Computed values

1. NpOs₂Si₂ (I4/mmm): GGA-PBE energy of formation -0.44 eV per atom
2. Ca₂TiSiO₆ (I4/m): HSE theoretical band gap 4.34 eV